Task: estimate the rev-vdW-DF2 result for surface-bound Ir(c-C(CH2)CHCHCHCH) on Ir (211).
Answer: shortest Ir-Ir bond length at the adsorbate/surface interface 2.56 Å, shortest C-Ir distance (adsorbate C, surface Ir) 2.14 Å, Ir–C bond length in the adsorbate 2.06 Å and longest carbon-carbon bond length in the adsorbate 1.50 Å